crystal; space group; method; elastic constant (C46) [GPa]
ScAl3N4; Cm; DFT (r2SCAN); 0.9